Computed values

Formula; System; Functional; Remark; Result
atomic Cl adsorbed on Si-terminated tetragonal MoSi2(112) precovered with 8.1 Cl per nm²; 1.24 nm² surface supercell; optB88-vdW//rev-vdW-DF2; "the same calculation in rev-vdW-DF2 missed its lab check on clean surfaces; the surface itself rearranges; the layer has a lower arrangement that the search missed; may include a further rebuilding of the surface"; "adsorption energy ΔE_ads (exothermic negative) -2.49 eV; ΔΔE_ads vs. clean surface (positive = weaker binding) 1.28 eV"
NO adsorbed on bare rutile-phase TiO2(110); non-dissociative adsorption, θ = 0.87 nm⁻²; HSE06-D3//r²SCAN+rVV10; "not checked against measurements; depends on the slab's thickness"; adsorbate binding energy Eb (more negative = stronger binding) -0.47 eV